Calculated properties

CrAu2Ni in I-4m2 | DFT-r2SCAN | electronic DOS in a window of about ±0.4 eV centered on the Fermi energy 0.822 states/eV per atom | highest spin moment of any atom 3.602 μB
Fe1 Ni4 Pd2 Pt1 in No. 47, in the FeCo2PtNi4 lattice | DFT-r2SCAN | theoretical Eg 0.00 eV
Sc8In2AlGa in Imm2, +1.5% biaxial strain in the (100) plane | DFT-r2SCAN | volume per atom 22.4 Å^3/atom
Al1 Au2 Zr1 in No. 194, ε_biax = -0.8% in the (0001) plane | DFT-r2SCAN | theoretical Eg 0.00 eV
C6H3Cl3 in No. 15 | r2SCAN+rVV10 | volume per atom 14.2 Å^3/atom
Ag1 Li2 S3 Se1 Ta1 in No. 8, 50% unlike-species pairs, Cm ordering | DFT (LDA) (remark: doubtful: it includes the strain energy of another functional's geometry) | ΔE relative to the Cm ordered structure (100% unlike pairs) 177.9 meV per atom
C4Cl3CoO4Si in R3 | r2SCAN+D3(BJ) | electron band mass 6.62 mₑ
C4 Fe1 O4 in No. 72 | r2SCAN0 | theoretical Eg 4.20 eV
Co1 Pd1 Ru1 V1 in No. 47 | DFT-r2SCAN | bulk modulus B0 262 GPa
Mg1 Sn3 in No. 221 | MVS (remark: doubtful) | mean Fermi speed 8.633 10⁵ m/s
bismuth dioxide in No. 15, ε_biax = +3% in the (100) plane | DFT-HSE06 | maximum first-shell bond length around bismuth 2.335 angstrom | strain perpendicular to the (100) plane 1.052 %
BaLaFe4O7 in I-4 | DFT-HSE06 | magnetic moment 1.31 μB/atom